B2GP-PLYP-D3(BJ)//ωB97X-D3(BJ) predicts that electron-impact ion-pair formation of Os⁺ and Br⁻ from gas-phase OsBr (remark: not checked against measurements; includes a large, rough spin-orbit shift) has a thermochemical threshold energy at 0 K of 8.18 eV.